An In atom (neighbours O at 2.07, 2.11, 2.13, 2.20, 2.39 and 2.40 Å; nearest metal Zn at 2.84 Å; 5.5 Å from the defect) at an O vacancy with one H 2.8 Å away (charge 0; as H on metal; the missing O was bonded to 1 Ga and 3 Zn; the metals nearest to the vacant site are Zn at 1.9 Å, In at 2.2 Å, Zn at 2.6 Å, Zn at 2.7 Å and Zn at 3.1 Å) in InGaZnO4 quenched into the amorphous state at 3 K ps⁻¹ was studied in HSE06 on r2SCAN geometries (remark: a learned potential made the glass; it may ionize in a larger cell; this form is never the stable one in HSE06), where its spin-up minus spin-down s-electron count in the atomic PAW sphere equals 0.003 electrons, its α minus β p-electron population in the atom's PAW sphere equals 0.001 electrons and its net spin of d character in the atom's projector augmented-wave sphere equals 0.000 electrons.